Computed values

compound; system; theory; remark; Zn 1s XPS binding energy shift (initial-state approximation) referenced to the mean of all Zn sites in the defect-free film [eV]; initial-state chemical shift of the Zn 1s XPS binding energy from the same atom's defect-free value [eV]
amorphous InGaZnO4; "Zn atom (neighbours O at 1.94, 2.04 and 2.10 Å; H at 1.66 Å; nearest metal Ga at 3.00 Å; 1.59 Å from the defect) at an O vacancy holding one H (charge -1; as H on metal; the missing O was bonded to 2 In and 2 Zn; nearest metals Zn at 1.6 Å, Zn at 2.2 Å, In at 2.3 Å, In at 2.6 Å and Zn at 3.1 Å)"; r²SCAN; "not checked against measurements; a learned potential made the glass; it may ionize in a larger cell; metals trap two of the electrons, and in HSE06 such forms are almost never as stable as charge +1; includes a lasting rearrangement of the glass; without the cell's charged background, about 0.2 eV higher per unit of positive charge; with the core hole its sign may differ"; 0.86; 0.30
amorphous In-Ga-Zn oxide (In:Ga:Zn = 5:1:6); "Zn atom (bonded to 4 O; to 5 O without the defect; 2.57 Å from the defect) at an O vacancy (charge +2; the missing O was bonded to 2 In and 2 Zn; nearest metals Zn at 1.9 Å, In at 2.2 Å, In at 2.3 Å, Zn at 2.6 Å and Ga at 3.2 Å)"; r²SCAN; "not checked against measurements; a learned potential made the glass; without the cell's charged background, about 0.2 eV higher per unit of positive charge; with the core hole its sign may differ"; 0.46; 0.34
non-crystalline In–Ga–Zn oxide with [In]:[Ga]:[Zn] = 2:1:3; "Zn atom (bonded to 5 O; 3.72 Å from the defect) at an O vacancy holding one H (charge +1; as H on metal; the missing O was bonded to 2 In and 2 Zn; nearest metals In at 1.9 Å, Zn at 1.9 Å, In at 2.4 Å, Zn at 2.4 Å and Zn at 3.7 Å)"; r²SCAN; "not checked against measurements; a learned potential made the glass; without the cell's charged background, about 0.2 eV higher per unit of positive charge; with the core hole its sign may differ"; -0.13; 0.03
amorphous ternary oxide containing indium and zinc in a mole ratio of 1 to 3; "Zn atom (neighbours O at 1.94, 1.97, 1.98 and 2.11 Å; nearest metal Zn at 2.80 Å; 2.64 Å from the defect) at an O vacancy (charge +2; the missing O was bonded to 2 In and 2 Zn; nearest metals In at 2.1 Å, Zn at 2.6 Å, Zn at 2.6 Å, In at 2.7 Å and Zn at 3.2 Å)"; r²SCAN; "not checked against measurements; a learned potential made the glass; includes a lasting rearrangement of the glass; without the cell's charged background, about 0.2 eV higher per unit of positive charge; with the core hole its sign may differ"; 0.52; -0.68
non-crystalline In–Ga–Zn oxide with [In]:[Ga]:[Zn] = 1:1:2; "Zn atom (bonded to 4 O; 3.62 Å from the defect) at an O vacancy holding one H (charge +1; as H on metal; the missing O was bonded to 2 In and 2 Zn; nearest metals Zn at 1.8 Å, In at 2.1 Å, In at 2.3 Å, Zn at 2.5 Å and In at 3.1 Å)"; r²SCAN; "not checked against measurements; a learned potential made the glass; without the cell's charged background, about 0.2 eV higher per unit of positive charge; with the core hole its sign may differ"; 0.32; 0.03
amorphous ternary oxide containing gallium and zinc in a mole ratio of 1 to 2; "Zn atom (bonded to 4 O; 3.27 Å from the defect) at an O vacancy holding two H (charge +2; as one H on metal and a hydroxyl; the missing O was bonded to 1 Ga and 3 Zn; nearest metals Ga at 1.9 Å, Zn at 1.9 Å, Zn at 2.1 Å, Zn at 2.8 Å and Zn at 3.3 Å)"; r²SCAN; "not checked against measurements; a learned potential made the glass; without the cell's charged background, about 0.2 eV higher per unit of positive charge; with the core hole its sign may differ"; -0.30; -0.05
amorphous In-Ga-Zn oxide (In:Ga:Zn = 2:1:2); "Zn atom (bonded to 4 O; 3.29 Å from the defect) at an O vacancy (charge +2; the missing O was bonded to 1 In and 2 Ga; nearest metals Ga at 2.6 Å, In at 2.7 Å, Ga at 2.8 Å, Zn at 3.3 Å and Ga at 3.3 Å)"; r²SCAN; "not checked against measurements; a learned potential made the glass; without the cell's charged background, about 0.2 eV higher per unit of positive charge; with the core hole its sign may differ"; 0.45; -0.13
amorphous ternary oxide containing indium and zinc in a mole ratio of 1 to 5; "Zn atom (bonded to 4 O; 3.90 Å from the defect) at an O vacancy holding two H (charge 0; as two H on metals; the missing O was bonded to 1 In and 3 Zn; nearest metals Zn at 2.0 Å, Zn at 2.1 Å, In at 2.4 Å, Zn at 2.6 Å and Zn at 2.6 Å)"; r²SCAN; "not checked against measurements; a learned potential made the glass; with the core hole its sign may differ"; 0.29; -0.12
non-crystalline In–Ga–Zn oxide with [In]:[Ga]:[Zn] = 1:3:6; "Zn atom (bonded to 4 O; 3.25 Å from the defect) at an O vacancy holding one H (charge +1; as H on metal; the missing O was bonded to 2 In, 1 Ga and 1 Zn; nearest metals In at 1.8 Å, Zn at 2.2 Å, Ga at 2.2 Å, In at 2.5 Å and Zn at 3.4 Å)"; r²SCAN; "not checked against measurements; a learned potential made the glass; includes a lasting rearrangement of the glass; without the cell's charged background, about 0.2 eV higher per unit of positive charge; with the core hole its sign may differ"; -0.04; 0.02
non-crystalline In–Ga–Zn oxide with [In]:[Ga]:[Zn] = 1:2:1; "Zn atom (with a share of the trapped electrons; neighbours O at 1.96, 2.02 and 2.09 Å; nearest metal Zn at 2.55 Å; 1.59 Å from the defect) at an O vacancy (charge 0; the missing O was bonded to 1 Ga and 3 Zn; nearest metals Zn at 1.5 Å, Zn at 1.6 Å, Zn at 1.6 Å, Ga at 2.7 Å and In at 3.5 Å)"; r²SCAN; "not checked against measurements; a learned potential made the glass; with the core hole its sign may differ"; 0.60; 0.84
non-crystalline In–Ga–Zn oxide with [In]:[Ga]:[Zn] = 1:1:4; "Zn atom (bonded to 4 O; 2.48 Å from the defect) at interstitial H (charge -1; as a hydroxyl; nearest metals Zn at 2.5 Å, Zn at 2.5 Å, Zn at 2.5 Å, Zn at 2.6 Å and Zn at 3.1 Å)"; r²SCAN; "not checked against measurements; a learned potential made the glass; metals trap two of the electrons, and in HSE06 such forms are almost never as stable as charge +1; without the cell's charged background, about 0.2 eV higher per unit of positive charge; with the core hole its sign may differ"; -0.11; 0.30
amorphous ternary oxide containing indium and zinc in a mole ratio of 1 to 1; "Zn atom (bonded to 4 O; 3.80 Å from the defect) at an O vacancy holding one H (charge +1; as H on metal; the missing O was bonded to 4 In; nearest metals In at 2.1 Å, In at 2.2 Å, In at 2.8 Å, Zn at 3.2 Å and In at 3.2 Å)"; r²SCAN; "not checked against measurements; a learned potential made the glass; includes a lasting rearrangement of the glass; without the cell's charged background, about 0.2 eV higher per unit of positive charge; with the core hole its sign may differ"; 0.01; -0.33
amorphous ternary oxide containing indium and zinc in a mole ratio of 2 to 1; "Zn atom (bonded to 4 O; 3.39 Å from the defect) at interstitial H (charge -1; as H on metal; nearest metals In at 1.8 Å, In at 2.1 Å, In at 2.7 Å, Zn at 3.1 Å and Zn at 3.4 Å)"; r²SCAN; "not checked against measurements; a learned potential made the glass; usually not the lowest form at this charge; without the cell's charged background, about 0.2 eV higher per unit of positive charge; with the core hole its sign may differ"; 0.39; 0.11
amorphous In-Ga-Zn oxide (In:Ga:Zn = 3:1:2); "Zn atom (bonded to 4 O; 3.67 Å from the defect) at interstitial H (charge -1; as H on metal; nearest metals In at 1.8 Å, In at 2.0 Å, In at 2.8 Å, In at 3.0 Å and In at 3.4 Å)"; r²SCAN; "not checked against measurements; a learned potential made the glass; usually not the lowest form at this charge; includes a lasting rearrangement of the glass; without the cell's charged background, about 0.2 eV higher per unit of positive charge; with the core hole its sign may differ"; 0.04; -0.07
non-crystalline In–Ga–Zn oxide with [In]:[Ga]:[Zn] = 5:1:3; "Zn atom (neighbours O at 1.96, 2.09, 2.22 and 2.29 Å; H at 1.68 Å; nearest metal Zn at 2.70 Å; 1.68 Å from the defect) at interstitial H (charge -1; as H on metal; nearest metals Zn at 1.7 Å, Zn at 1.8 Å, Zn at 1.9 Å, In at 3.3 Å and In at 3.3 Å)"; r²SCAN; "not checked against measurements; a learned potential made the glass; usually not the lowest form at this charge; without the cell's charged background, about 0.2 eV higher per unit of positive charge; with the core hole its sign may differ"; 0.49; -0.07
amorphous ternary oxide containing gallium and zinc in a mole ratio of 1 to 5; "Zn atom (bonded to 4 O; 3.76 Å from the defect) at an O vacancy holding one H (charge +1; as H on metal; the missing O was bonded to 4 Zn; nearest metals Zn at 1.8 Å, Zn at 1.9 Å, Zn at 1.9 Å, Zn at 2.7 Å and Ga at 3.8 Å)"; r²SCAN; "not checked against measurements; a learned potential made the glass; without the cell's charged background, about 0.2 eV higher per unit of positive charge; with the core hole its sign may differ"; 0.01; 0.06